Ru(acac)(CO)2 adsorbed on Al-terminated RuAl(100), acac: acetylacetonate; rev-vdW-DF2; shortest bond from adsorbate Ru to surface Al 2.55 Å; shortest bond from adsorbate Ru to surface Ru 3.03 Å; shortest bond from adsorbate O to surface Al 1.79 Å; longest Ru-C bond length within the adsorbate 2.25 Å; longest C-C bond length within the adsorbate 1.52 Å; Ru-O bond length within the adsorbate 2.30 Å